PET-OMat-S (machine-learned potential) predicts that GeSi3 in P-4m2 has a G<sub>VRH</sub> of 57.24 GPa, an aggregate Young's modulus Y (VRH) of 138.6 GPa, a C<sub>11</sub> of 165.4 GPa, a C<sub>12</sub> of 24.17 GPa, a C<sub>13</sub> of 50.95 GPa and a C<sub>33</sub> of 136.6 GPa.
PET-OMAD-S (machine-learned potential) predicts that InGa3P3As in P3m1 has a G<sub>VRH</sub> of 37.35 GPa, an aggregate Young's modulus Y (VRH) of 95.03 GPa, a C<sub>11</sub> of 121.6 GPa, a C<sub>12</sub> of 50.36 GPa, a C<sub>13</sub> of 32.89 GPa and a C<sub>33</sub> of 150.3 GPa.